Calculated properties

Crystal	System	Method	Remark	Result
Si$_{44}$O$_{66}$ model of amorphous SiOₓ with x = 1.5	reaction Si-Si + NH3 → Si-NH2 + H-Si of one molecule with one Si-Si bond, at one 2.33 Å bond picked as typical, with the attacked Si bonded to 3 O and 1 Si, and the leaving Si to 1 O and 3 Si at angles of 104°, 108° and 114° to the bond, with the molecule beside it, before it reacts	r2SCAN+rVV10	the glass is a bond-switching model; other bonds change too	distance d between the Si at the site of attack and the leaving Si 2.33 Å; r(Si_attacked–N_molecule) 3.77 Å; d(N_molecule–H_transferred) 1.02 Å; distance d(Si–H) between the leaving and transferred atoms 4.24 Å
hydrogenated amorphous silicon, with 10% H (modelled as H12Si108)	reaction Si-Si + HF → Si-F + H-Si of one molecule with one Si-Si bond, at one 2.37 Å bond picked as typical, with the attacked Si bonded to 4 Si, and the leaving Si to 4 Si at angles of 90°, 96° and 116° to the bond, with the molecule beside it, before it reacts	r2SCAN+rVV10	a learned potential made the glass	distance d between the Si at the site of attack and the leaving Si 2.45 Å; r(Si_attacked–F_molecule) 2.93 Å; d(F_molecule–H_transferred) 0.99 Å; distance d(Si–H) between the leaving and transferred atoms 2.24 Å
hydrogenated amorphous silicon carbide (SiC:H) with 42% H (modelled as Si40C44H60)	reaction Si-Si + HCl → Si-Cl + H-Si of one molecule with one Si-Si bond, at one 2.4 Å bond picked for a low transition state, with the attacked Si bonded to 3 C and 1 Si, and the leaving Si to 3 C and 1 Si at angles of 96°, 101° and 118° to the bond, in the product	r2SCAN+rVV10	the glass is a bond-switching model; other bonds change too	distance d between the Si at the site of attack and the leaving Si 3.07 Å; r(Si_attacked–Cl_molecule) 2.46 Å; d(Cl_molecule–H_transferred) 2.46 Å; distance d(Si–H) between the leaving and transferred atoms 1.55 Å